Simulation summary

AlIn2NSb2 (I-4m2) was studied in PBEsol, where its ΔEf equals 0.16 eV atom⁻¹.

AlGaNP (Pm) (periodic 1/1 multilayer) was studied in r2SCAN (remark: doubtful: it includes the strain energy of another functional's geometry), where its ΔEf equals -0.57 eV atom⁻¹.